A neutral vacancy on the O sublattice (V_O) (next to 4 Ni and 2 Zn) in Ni₄ZnO₅ (#12) (30-atom cell) was studied in r²SCAN (remark: not the ground state; doubtful), where its computed largest gap near E_F equals 0.759 eV.